Calculated properties

Cs2KNpO5 [Immm] / DFT (r2SCAN) / calculated band gap Eg: 1.29 eV
V2O5 [C2/m] / r2SCAN+rVV10 / shear elastic modulus: 39.7 GPa / Young's modulus E: 102 GPa / transverse contraction ratio: 0.28 / density ρ: 3.50 g cm⁻³ / K: 46.5 GPa / universal anisotropy index A^U: 3.2 [expt.: V2O5 (Pmmn): bulk modulus = 50 GPa; V2O5 (orthorhombic, Pmmn): density = 3.36 g/cm³]